crystal & case & functional & remark & result \\
\hline
bare monoclinic-phase HfO$_{2}$ (001) substrate & Si atom (bonded to 3 H and N, and to O and Hf of the surface) of intact adsorbed trisilylamine, adsorbed at an areal density of 0.95/nm² & r2SCAN+rVV10 & the surface is metastable, as it has a lower form; at best metastable, as a reacted form is lower; a bond of the surface opens & d$_{min}$(Si–H) 1.57 Å; longest Si–H bond length 1.63 Å; Si-N bond distance 1.70 Å; length of the Si-O bond to the substrate 1.66 Å; length of the Si-Hf bond to the substrate 2.94 Å; height relative to the topmost heavy atom of the surface before adsorption 0.9 Å \\
uncovered (111) face of copper & Si atom (bonded to 3 H and N, and to 2 Cu of the surface) of intact adsorbed (di-sec-butylamino)silane, adsorbed at an areal density of 1.14/nm² & r2SCAN+rVV10 & - & d$_{min}$(Si–H) 1.49 Å; longest Si–H bond length 1.67 Å; Si-N bond distance 1.75 Å; distance from Si to the nearest surface Cu atom 2.35 Å; longest Si–Cu bond length to the surface 2.37 Å; height relative to the topmost heavy atom of the surface before adsorption 2.0 Å \\
Si$_{0.5}$Ge$_{0.5}$(100)-p(2×2) (clean, asymmetric-dimer model) & Si atom (bonded to 3 H and N; one of 3 alike) of intact adsorbed trisilylamine, adsorbed at an areal density of 0.82/nm² & r2SCAN+rVV10 & one random arrangement of the alloy; at best metastable, as a reacted form is lower & d$_{min}$(Si–H) 1.47 Å; longest Si–H bond length 1.48 Å; Si-N bond distance 1.82 Å; height relative to the topmost heavy atom of the surface before adsorption 2.4 Å \\